Calculated properties

[r²SCAN] praseodymium nickel germanide PrNiGe3 (Cmmm, orthorhombic): bulk modulus = 101 GPa
[r²SCAN] nickel hafnium oxide NiHf7O16 (C2/c, monoclinic): bulk modulus = 148 GPa
[r²SCAN] Fe5GaB2 (I4/mcm): bulk modulus = 183 GPa
[r²SCAN+rVV10] B1 Co1 La2 Na1 Zn1 (P4/nmm, tetragonal): bulk modulus = 33 GPa